Computed values

At the PBEsol level, the Pt2NiAg(11-20) surface in R-3m (5.5 Å film) shows a work function of 4.97 eV.
According to r2SCAN, In substituting for Zn in Cu2ZnSnSe3Te in Cm (1 in 4) has a substitution energy of 0.65 eV.
According to PET-OMAD-S (machine-learned potential), the CaSc4Zn5(110) surface in P4/mmm (9.5 Å film) has a surface energy of 1.12 J/m².
According to HISS, MnAl2 in Fddd has a density of states within about 0.4 eV of the Fermi level of 0.409 states/eV per atom, a spin polarisation near the Fermi level of -30.17 % and a largest spin moment on one atom of 4.260 μB.